r2SCAN run on AgMg15 (#187) finished: ε2^inter(3 eV) = 2.5, ε2^inter(5 eV) = 0.49
r2SCAN run on AsCuPd2 (#225) finished: ε2^inter(3 eV) = 12, ε2^inter(5 eV) = 5.8
r2SCAN run on LaRh6SiSn3 (#187) finished: ε2^inter(0.5 eV) = 40, ε2^inter(0.75 eV) = 39, ε2^inter(1 eV) = 40, ε2^inter(1.25 eV) = 27, ε2^inter(1.5 eV) = 28, ε2^inter(2 eV) = 20
r2SCAN run on La5Y2In (Fmm2) finished: ε2^inter(0.5 eV) = 100, ε2^inter(0.75 eV) = 58, ε2^inter(1 eV) = 47, ε2^inter(1.25 eV) = 41, ε2^inter(1.5 eV) = 34, ε2^inter(2 eV) = 23
r2SCAN+rVV10 run on SSb2Te3Y6 (#12) finished: ε2^inter(3 eV) = 7.1, ε2^inter(5 eV) = 9.2
r2SCAN run on GeRu5V4 (#123) finished: ε2^inter(0.5 eV) = 93, ε2^inter(0.75 eV) = 50, ε2^inter(1 eV) = 33, ε2^inter(1.25 eV) = 29, ε2^inter(1.5 eV) = 30, ε2^inter(2 eV) = 34
r2SCAN run on Mn3VZr2 (#166) finished: ε2^inter(0.5 eV) = 67, ε2^inter(0.75 eV) = 43, ε2^inter(1 eV) = 33, ε2^inter(1.25 eV) = 29, ε2^inter(1.5 eV) = 25, ε2^inter(2 eV) = 22
r2SCAN run on AgMg3Rh (#63) finished: ε2^inter(0.5 eV) = 90, ε2^inter(0.75 eV) = 44, ε2^inter(1 eV) = 25, ε2^inter(1.25 eV) = 14, ε2^inter(1.5 eV) = 12, ε2^inter(2 eV) = 10